Computed values

| Formula | System | Method | Remark | q_Bader(reacting C) at the TS [e] | q_Bader(reacting H) at the TS [e] | q_Bader(reacting N) at the TS [e] |
|---|---|---|---|---|---|---|
| OH-terminated α-cristobalite SiO2(101) with 4.9 OH nm⁻² as single silanols | reaction O-GaEt2* + NH2 → O-GaEt(CH2CH2)* + NH3 (hydrogen abstraction by a radical; following O-H* + GaEt3 → O-GaEt2* + C2H6; the grafted Ga is bonded to one O and one OH of the surface), simulation box cross-sectional area: 1.63 nm2 | r²SCAN+rVV10 | charges from the smooth valence density | -0.10 | 0.17 | -1.02 |